First-principles data

r2SCAN+rVV10 run on SiMe3(NHSiMe3) adsorbed on Si(110), with one H on each top Si atom, coverage 0.80 per nm², intact finished: surface preparation energy (distortion to the adsorption geometry) = 0.01 eV, E_def(adsorbate) = 0.03 eV, interaction energy (E_int) of the distorted fragments, adsorbate and surface = -0.47 eV, non-local van der Waals contribution to the adsorption energy = -0.37 eV
HSE06 run on interstitial O near the a-La2O3/a-SiO2 interface, 4.4 Å into the amorphous La2O3 from interface 1, bonded to 2 La + 1 Si at charge +2, bonded to 2 La + 1 Si at charge -2, Fermi level at the VBM of amorphous La2O3, against O2 molecules (remark: one site in one model; the defect moves or rebonds away from this site; its depth differs with its charge; not checked against measurements) finished: defect formation energy in charge state +2 = -2.87 eV